Calculated properties

Al(110)/single-layer WSe₂ junction
functional: r2SCAN+rVV10 with HSE06 band edges
remark: this method failed a lab check: a barrier's change between two contacts, against spectra
n-type barrier height: 0.604 eV
p-type barrier height: 1.15 eV

P4/nmm HfSiS(001) on R-3m NaInS2(10-14)
functional: r2SCAN+rVV10 with HSE06 band edges
remark: this method failed a lab check: a barrier's change between two metals on one substrate
n-type barrier height: 1.43 eV
p-type barrier height: 1.38 eV

film of NbSe₃(001) (P2₁/m) on Sr₂Sn(100) (Pnma)
functional: r2SCAN+rVV10 with HSE06 band edges
remark: this method failed a lab check: a barrier's change between two metals on one substrate
n-type barrier height: 0.506 eV
p-type barrier height: 0.0216 eV

film of Bi₃Se₄(0001) (R3̄m) on Sr₃Ti₂O₇(001) (I4/mmm)
functional: r2SCAN+rVV10 with HSE06 band edges
remark: this method failed a lab check: a barrier's change between two metals on one substrate
n-type barrier height: 2.73 eV
p-type barrier height: 0.722 eV

P63/mmc PtSn(10-10) on P4/nmm SnO(001)
functional: r2SCAN+rVV10 with HSE06 band edges
remark: this method failed a lab check: a barrier's change between two metals on one substrate
n-type barrier height: -0.252 eV
p-type barrier height: 0.494 eV

InAlAs₂(001)–CoSi interface
functional: r2SCAN with HSE06 band edges
remark: this method failed a lab check: a barrier's change between two contacts on one III–V crystal; this method failed a lab check: a barrier's change between two nitrides or other such compounds on Si or Ge
n-type barrier height: 0.683 eV
p-type barrier height: 0.677 eV

Immm V3B4(001) on P-4m2 AlInP2(100) [zincblende (110)]
functional: r2SCAN+rVV10 with HSE06 band edges
remark: this method failed a lab check: a barrier's change between two metals on one substrate
n-type barrier height: 1.01 eV
p-type barrier height: 1.18 eV

film of Ta₂B(101) (I4/mcm) on MgF₂(100) (P4₂/mnm)
functional: r2SCAN+rVV10 with HSE06 band edges
remark: this method failed a lab check: a barrier's change between two metals on one substrate
n-type barrier height: 1.99 eV
p-type barrier height: 7.64 eV

rock salt-structured LiCl(110) with a Pb(001) overlayer
functional: r2SCAN+rVV10 with HSE06 band edges
n-type barrier height: 3.84 eV

film of Ni₃N(112̄1) (P6₃22) on InSbS₃(001) (Pnma)
functional: r2SCAN+rVV10 with HSE06 band edges
remark: this method failed a lab check: a barrier's change between two metals on one substrate
n-type barrier height: 0.410 eV
p-type barrier height: 1.74 eV

film of NbPd₃(112) (I4/mmm) on AlN(112̄0) (P6₃mc)
functional: r2SCAN+rVV10 with HSE06 band edges
remark: this method failed a lab check: a barrier's change between two metals on one substrate
n-type barrier height: 2.84 eV
p-type barrier height: 2.80 eV

BP(001)–PtGe interface
functional: r2SCAN with HSE06 band edges
remark: this method failed a lab check: a barrier's change between two contacts on one III–V crystal; this method failed a lab check: a barrier's change between two nitrides or other such compounds on Si or Ge
n-type barrier height: 1.25 eV
p-type barrier height: 0.695 eV

film of Er(101̄0) (P6₃/mmc) on SrGa₄O₇(100) (C2/c)
functional: r2SCAN+rVV10 with HSE06 band edges
remark: this method failed a lab check: a barrier's change between two metals on one substrate; 4f levels left out
n-type barrier height: 1.01 eV
p-type barrier height: 3.36 eV

Fm-3m Pd(111) on P-1 In4Sn3O12(001)
functional: r2SCAN+rVV10 with HSE06 band edges
remark: this method failed a lab check: a barrier's change between two metals on one substrate
n-type barrier height: 0.302 eV
p-type barrier height: 2.48 eV

film of Ca(111) (Fm3̄m) on K₂Te(111) (Fm3̄m)
functional: r2SCAN+rVV10 with HSE06 band edges
remark: this method failed a lab check: a barrier's change between two metals on one substrate
n-type barrier height: 0.107 eV
p-type barrier height: 2.67 eV

film of Al(110) (Fm3̄m) on VS₄(010) (C2/c)
functional: r2SCAN+rVV10 with HSE06 band edges
remark: this method failed a lab check: a barrier's change between two metals on one substrate
n-type barrier height: 0.998 eV
p-type barrier height: 0.561 eV

film of Nb₂B₃(010) (Cmcm) on La₂SiO₅(100) (P2₁/c)
functional: r2SCAN+rVV10 with HSE06 band edges
remark: this method failed a lab check: a barrier's change between two metals on one substrate
n-type barrier height: 1.60 eV
p-type barrier height: 4.64 eV

film of BaNb₄O₆(001) (P4/mmm) on GaAs(110) (F4̄3m)
functional: r2SCAN+rVV10 with HSE06 band edges
remark: this method failed a lab check: a barrier's change between two metals on one substrate
n-type barrier height: 0.952 eV
p-type barrier height: 0.354 eV

film of WTe₂(001) (Pmn2₁) on AlN(112̄0) (P6₃mc), lattice match 3
functional: r2SCAN+rVV10 with HSE06 band edges
remark: this method failed a lab check: a barrier's change between two metals on one substrate
n-type barrier height: 3.46 eV
p-type barrier height: 2.18 eV

film of CoSi(111) (P2₁3) on MgAl₂Se₄(0001) (R3̄m)
functional: r2SCAN+rVV10 with HSE06 band edges
remark: this method failed a lab check: a barrier's change between two metals on one substrate
n-type barrier height: 0.632 eV
p-type barrier height: 1.33 eV

Fm-3m VN(100) on R-3m CuInO2(11-20)
functional: r2SCAN+rVV10 with HSE06 band edges
remark: this method failed a lab check: a barrier's change between two metals on one substrate
n-type barrier height: 0.248 eV
p-type barrier height: 1.44 eV

film of Ni₃Si(100) (Pm3̄m) on Cu₂ZnGeS₄(001) (I4̄2m)
functional: r2SCAN+rVV10 with HSE06 band edges
remark: this method failed a lab check: a barrier's change between two metals on one substrate
n-type barrier height: 1.02 eV
p-type barrier height: 0.637 eV

Cd(0001)/single-layer α-In₂Se₃ (octahedral In down) junction
functional: r2SCAN+rVV10 with HSE06 band edges
remark: this method failed a lab check: a barrier's change between two contacts, against spectra
n-type barrier height: -0.581 eV
p-type barrier height: 2.12 eV

In(001)/single-layer MoSi₂N₄ junction
functional: r2SCAN+rVV10 with HSE06 band edges
remark: this method failed a lab check: a barrier's change between two contacts, against spectra
n-type barrier height: 0.268 eV
p-type barrier height: 2.11 eV

scheelite-structured CaMoO₄(001) with a Fe(110) overlayer
functional: r2SCAN+rVV10 with HSE06 band edges
n-type barrier height: 0.622 eV

film of Ti(0001) (P6₃/mmc) on ZrO₂(110) (Fm3̄m)
functional: r2SCAN+rVV10 with HSE06 band edges
remark: this method failed a lab check: a barrier's change between two metals on one substrate
n-type barrier height: 0.455 eV
p-type barrier height: 4.54 eV

film of MoTe₂(001) (P2₁/m) on CaCrO₄(100) (I4₁/amd)
functional: r2SCAN+rVV10 with HSE06 band edges
remark: this method failed a lab check: a barrier's change between two metals on one substrate
n-type barrier height: 0.321 eV
p-type barrier height: 3.24 eV

film of Ti(0001) (P6₃/mmc) on ZnO(112̄0) (P6₃mc)
functional: r2SCAN+rVV10 with HSE06 band edges
remark: this method failed a lab check: a barrier's change between two metals on one substrate
n-type barrier height: -0.132 eV
p-type barrier height: 2.65 eV

InP(100)–TiSi₂ interface
functional: r2SCAN with HSE06 band edges
remark: this method failed a lab check: a barrier's change between two contacts on one III–V crystal; this method failed a lab check: a barrier's change between two nitrides or other such compounds on Si or Ge
n-type barrier height: 0.326 eV
p-type barrier height: 1.01 eV

film of Pt(100) (Fm3̄m) on Cu₃NbSe₄(100) (P4̄3m)
functional: r2SCAN+rVV10 with HSE06 band edges
remark: this method failed a lab check: a barrier's change between two metals on one substrate
n-type barrier height: 0.934 eV
p-type barrier height: 1.21 eV

film of Pd₂Si(0001) (P6̄2m) on InGaN₂(010) (Pmc2₁) [wurtzite (10-10)]
functional: r2SCAN+rVV10 with HSE06 band edges
remark: this method failed a lab check: a barrier's change between two metals on one substrate
n-type barrier height: 0.222 eV
p-type barrier height: 1.37 eV

WGe2 on CdSe(10-10)
functional: r2SCAN with HSE06 band edges
remark: this method failed a lab check: a barrier's change between two contacts on one III–V crystal; this method failed a lab check: a barrier's change between two nitrides or other such compounds on Si or Ge
n-type barrier height: 0.0181 eV
p-type barrier height: 1.40 eV